cubic GeOPb<sub>3</sub> (#221), in the unit cell of Pb<sub>3</sub>SiO
functional: hybrid DFT (HSE06)
computed electronic band gap: 0.00 eV

tetragonal Au<sub>2</sub>Sn<sub>2</sub>Y (#129), in the unit cell of YCu<sub>2</sub>Sn<sub>2</sub>
functional: HSEsol
computed electronic band gap: 0.00 eV

rhombohedral Al<sub>3</sub>BGaP<sub>5</sub> (#160), +0.5% biaxial strain parallel to (10-10)
functional: evGW0@r2SCAN
computed electronic band gap: 2.04 eV

cubic ZnO (zinc oxide) (#221)
functional: DFT (LDA)
computed electronic band gap: 0.00 eV
expt.: ZnO (wurtzite, P63mc): band gap 3.2 eV

SnGe3S2TeSe (Cm), at 1 GPa
functional: hybrid DFT (HSE06)
computed electronic band gap: 0.21 eV

monoclinic C<sub>12</sub>H<sub>14</sub>N<sub>4</sub>O<sub>2</sub> (#14), pressurized to 3 GPa
functional: r2SCAN+D3(BJ)
computed electronic band gap: 3.24 eV

monoclinic ordered Al<sub>0.5</sub>In<sub>0.5</sub>TaO<sub>4</sub> (#8)
functional: hybrid DFT (HSE06)
computed electronic band gap: 5.51 eV

rhombohedral CdK<sub>2</sub>P<sub>2</sub>Rb<sub>2</sub> (#166)
functional: hybrid DFT (HSE06)
computed electronic band gap: 1.38 eV

tetragonal BaCa<sub>2</sub>FGaO<sub>4</sub> (#140)
functional: DFT-PBEsol
computed electronic band gap: 4.19 eV

trigonal AlAsCsH (#156), +0.8% biaxial strain parallel to (0001)
functional: TM
computed electronic band gap: 2.06 eV

CdSn3Se2Te2 (R3m)
functional: hybrid DFT (HSE06)
computed electronic band gap: 0.24 eV

trigonal Co<sub>3</sub>Ga<sub>2</sub>Mn (#164), pressurized to 6 GPa
functional: OFR2
computed electronic band gap: 0.00 eV

hexagonal Fe<sub>2</sub>LaSi (#194)
functional: DFT (LDA)
computed electronic band gap: 0.00 eV

rhombohedral ordered MnClBr<sub>0.5</sub>I<sub>0.5</sub> (#160), uniaxial [0001] strain of +1%
functional: PBEsol+DMFT
computed electronic band gap: 4.14 eV

BeAg2GeS4 (I-4)
functional: hybrid DFT (HSE06)
computed electronic band gap: 2.76 eV

monoclinic Hf<sub>2</sub>O<sub>8</sub>SiTi (#10), pressurized to 9 GPa
functional: SCAN0
computed electronic band gap: 4.93 eV

SnS<sub>2</sub> (tin disulfide), nanosheet, +3% equibiaxial in-plane strain
functional: HSE06@PBE
computed electronic band gap: 2.47 eV

C10H7F2N3O (P-1), at 1 GPa
functional: HSE06+D3
computed electronic band gap: 4.23 eV

monoclinic SSb<sub>2</sub>SeTe (#12)
functional: rev-vdW-DF2
computed electronic band gap: 0.00 eV

monoclinic SSb<sub>2</sub>Te<sub>2</sub> (#8), pressurized to 3 GPa
functional: PBE0@PBE
computed electronic band gap: 0.97 eV

rhombohedral Cd<sub>7</sub>STe<sub>6</sub> (#160), +1% biaxial strain parallel to (0001)
functional: hybrid DFT (HSE06)
computed electronic band gap: 1.23 eV

triclinic C<sub>16</sub>H<sub>2</sub>Br<sub>2</sub>F<sub>10</sub>N<sub>4</sub> (#2), pressurized to 4 GPa
functional: HSE06+D3
computed electronic band gap: 2.54 eV

triclinic C<sub>10</sub>H<sub>6</sub>S<sub>2</sub> (#2), pressurized to 0.5 GPa
functional: HSE12
computed electronic band gap: 3.59 eV

trigonal C<sub>6</sub>Si<sub>2</sub>V<sub>3</sub>W (#156), in the unit cell of Nb<sub>3</sub>WSi<sub>2</sub>C<sub>6</sub>
functional: hybrid DFT (HSE06)
computed electronic band gap: 0.00 eV